Simulation summary

AlIn₃As₄ (space group P4̄3m), Pb_{Al} defect, ordered alloy by DD-RSH-CAM (remark: this charge state isn't settled) → nearest-neighbour distance d_NN of Pb (neighbour: As), charge +1 2.69 Å, off-center distance of the Pb dopant, charge state +1 0.01 Å